{"compound": "bare (-111) surface of the monoclinic polymorph of HfO2", "system": "ordered monolayer of the phosphonic acid C6H6F9O3P (R-PO(OH)2 → RPO3H* + H*, R = 1H,1H,2H,2H-perfluorohexyl, H* on a surface anion), packing density 3.44 molecules/nm², 3 per supercell", "method": "BEEF-vdW on rev-vdW-DF2 geometries", "remark": "not checked against measurements", "reaction energy per molecule relative to the uncoated surface and gas-phase molecules (negative = favorable) [eV]": -3.11}
{"compound": "Mo(110) (clean surface)", "system": "ordered monolayer of the phosphonic acid C6H7O3P (R-PO(OH)2 → RPO3* + H2, R = phenyl), packing density 3.58 molecules/nm², 1 per supercell", "method": "optB88-vdW on rev-vdW-DF2 geometries", "remark": "not checked against measurements", "reaction energy per molecule relative to the uncoated surface and gas-phase molecules (negative = favorable) [eV]": -3.87}
{"compound": "bare W(110)", "system": "ordered monolayer of the phosphonic acid C4H11O3P (R-PO(OH)2 → RPO3* + H2, R = butyl), 4.04 molecules per nm², 2 per cell", "method": "optB88-vdW on rev-vdW-DF2 geometries", "remark": "not checked against measurements", "reaction energy per molecule relative to the uncoated surface and gas-phase molecules (negative = favorable) [eV]": -3.86}
{"compound": "Cu(100) (clean surface)", "system": "ordered monolayer of the carboxylic acid C7H6O2 (R-COOH → RCOO* + ½ H2, R = phenyl), packing density 4.51 molecules/nm², 2 per supercell", "method": "optB88-vdW on rev-vdW-DF2 geometries", "remark": "not checked against measurements", "reaction energy per molecule relative to the uncoated surface and gas-phase molecules (negative = favorable) [eV]": -1.49}
{"compound": "bare Au(111)", "system": "ordered monolayer of the phosphonic acid C8H19O3P (R-PO(OH)2 → RPO3H* + ½ H2, R = octyl), 3.43 molecules per nm², 1 per cell", "method": "BEEF-vdW on rev-vdW-DF2 geometries", "remark": "not checked against measurements; without the herringbone reconstruction", "reaction energy per molecule relative to the uncoated surface and gas-phase molecules (negative = favorable) [eV]": -0.51, "surface work function prior to functionalisation [eV]": 5.35}
{"compound": "clean (100) facet of TiN", "system": "ordered monolayer of the thiol C6H6S (R-SH → RS* + ½ H2, R = phenyl), packing density 3.2 molecules/nm², 2 per supercell", "method": "optB88-vdW on rev-vdW-DF2 geometries", "remark": "not checked against measurements", "reaction energy per molecule relative to the uncoated surface and gas-phase molecules (negative = favorable) [eV]": -1.86}
{"compound": "bare (-111) surface of the monoclinic polymorph of ZrO2", "system": "ordered monolayer of the phosphonic acid C6H7O3P (R-PO(OH)2 → RPO3H* + H*, R = phenyl, H* on a surface anion), packing density 2.25 molecules/nm², 1 per supercell", "method": "optB88-vdW on rev-vdW-DF2 geometries", "remark": "not checked against measurements; protons moved, so the layer isn't quite the equation's product", "reaction energy per molecule relative to the uncoated surface and gas-phase molecules (negative = favorable) [eV]": -3.76}
{"compound": "Co(0001) (clean surface)", "system": "ordered monolayer of the thiol C12H23F3S (R-SH → RS* + ½ H2, R = 12,12,12-trifluorododecyl), packing density 4.76 molecules/nm², 1 per supercell", "method": "r2SCAN+rVV10 on rev-vdW-DF2 geometries", "remark": "not checked against measurements", "reaction energy per molecule relative to the uncoated surface and gas-phase molecules (negative = favorable) [eV]": -2.70, "surface work function prior to functionalisation [eV]": 5.09}
{"compound": "Al2O3(0001) (α phase, clean surface)", "system": "ordered monolayer of the phosphonic acid C12H24F3O3P (R-PO(OH)2 → RPO3H* + H*, R = 12,12,12-trifluorododecyl, H* on a surface anion), packing density 3.41 molecules/nm², 2 per supercell", "method": "BEEF-vdW on rev-vdW-DF2 geometries", "remark": "not checked against measurements; protons moved, so the layer isn't quite the equation's product; includes a rearrangement of the surface", "reaction energy per molecule relative to the uncoated surface and gas-phase molecules (negative = favorable) [eV]": -4.14}
{"compound": "bare Ru(0001)", "system": "ordered monolayer of the alkyne C20H38 (R-C≡CH → RCC* + ½ H2, R = octadecyl), 4.54 molecules per nm², 2 per cell", "method": "BEEF-vdW on rev-vdW-DF2 geometries", "remark": "not checked against measurements", "reaction energy per molecule relative to the uncoated surface and gas-phase molecules (negative = favorable) [eV]": -3.04, "surface work function prior to functionalisation [eV]": 5.23}
{"compound": "α-cristobalite SiO2(101) surface with 4.9 single silanol groups per nm²", "system": "ordered monolayer of the silanetriol C4H12O3Si (O-H* + R-Si(OH)3 → O-Si(OH)2R* + H2O, R = butyl), packing density 2.45 molecules/nm², 1 per supercell", "method": "BEEF-vdW on rev-vdW-DF2 geometries", "remark": "not checked against measurements; the silanes aren't cross-linked", "reaction energy per molecule relative to the uncoated surface and gas-phase molecules (negative = favorable) [eV]": -0.90}
{"compound": "bare Ag(111)", "system": "ordered monolayer of the thiol C10H5F17S (R-SH → RS* + ½ H2, R = 1H,1H,2H,2H-perfluorodecyl), 2.32 molecules per nm², 1 per cell", "method": "rev-vdW-DF2", "remark": "not checked against measurements; without the metal adatoms that real thiolates bind", "reaction energy per molecule relative to the uncoated surface and gas-phase molecules (negative = favorable) [eV]": -1.38, "areal reaction energy ΔE/A (uncoated surface and gas as reference, ΔE < 0 favorable) [eV/nm²]": -3.2}
{"compound": "clean (111) facet of Cu2O", "system": "ordered monolayer of the thiol C6H5F9S (R-SH → RS* + H*, R = 1H,1H,2H,2H-perfluorohexyl, H* on a surface anion), packing density 3.23 molecules/nm², 1 per supercell", "method": "BEEF-vdW on rev-vdW-DF2 geometries", "remark": "not checked against measurements; a non-stoichiometric surface may be more stable; includes a rearrangement of the surface", "reaction energy per molecule relative to the uncoated surface and gas-phase molecules (negative = favorable) [eV]": -1.99}
{"compound": "Si(111), with one H on each top Si atom", "system": "ordered monolayer of the alkyne C6H10 (Si-H* + R-C≡CH → Si-CH=CHR*, R = butyl), 3.91 molecules per nm², 2 per cell", "method": "r2SCAN+rVV10 on rev-vdW-DF2 geometries", "remark": "not checked against measurements", "reaction energy per molecule relative to the uncoated surface and gas-phase molecules (negative = favorable) [eV]": -2.38}
{"compound": "bare (001) surface of the monoclinic polymorph of WO3", "system": "ordered monolayer of the phosphonic acid C4H11O3P (R-PO(OH)2 → RPO3H* + H*, R = butyl, H* on a surface anion), packing density 1.84 molecules/nm², 1 per supercell", "method": "optB88-vdW on rev-vdW-DF2 geometries", "remark": "not checked against measurements; protons moved, so the layer isn't quite the equation's product", "reaction energy per molecule relative to the uncoated surface and gas-phase molecules (negative = favorable) [eV]": -2.64}
{"compound": "Ta(110) (clean surface)", "system": "ordered monolayer of the thiol C2H6S (R-SH → RS* + ½ H2, R = ethyl), packing density 5.21 molecules/nm², 2 per supercell", "method": "r2SCAN+rVV10 on rev-vdW-DF2 geometries", "remark": "not checked against measurements", "reaction energy per molecule relative to the uncoated surface and gas-phase molecules (negative = favorable) [eV]": -3.02, "surface work function prior to functionalisation [eV]": 5.02}
{"compound": "4H-SiC(0001), with one OH on each top Si atom", "system": "ordered monolayer of the silanetriol C12H28O3Si (O-H* + R-Si(OH)3 → O-Si(OH)2R* + H2O, R = dodecyl), packing density 3.49 molecules/nm², 2 per supercell", "method": "r2SCAN+rVV10 on rev-vdW-DF2 geometries", "remark": "not checked against measurements; on the hexagonally stacked one of this polytype's two terraces; the silanes aren't cross-linked", "reaction energy per molecule relative to the uncoated surface and gas-phase molecules (negative = favorable) [eV]": -1.35}
{"compound": "clean anatase TiO2(101) surface", "system": "ordered monolayer of the carboxylic acid C5H10O2 (R-COOH → RCOO* + H*, R = butyl, H* on a surface anion), packing density 5.17 molecules/nm², 2 per supercell", "method": "BEEF-vdW on rev-vdW-DF2 geometries", "remark": "not checked against measurements; protons moved, so the layer isn't quite the equation's product", "reaction energy per molecule relative to the uncoated surface and gas-phase molecules (negative = favorable) [eV]": -1.10}
{"compound": "Ir(111) (clean surface)", "system": "ordered monolayer of the thiol C4H10S (R-SH → RS* + ½ H2, R = butyl), packing density 5.24 molecules/nm², 1 per supercell", "method": "r2SCAN+rVV10 on rev-vdW-DF2 geometries", "remark": "not checked against measurements; a thicker slab probably binds a little more strongly", "reaction energy per molecule relative to the uncoated surface and gas-phase molecules (negative = favorable) [eV]": -2.01}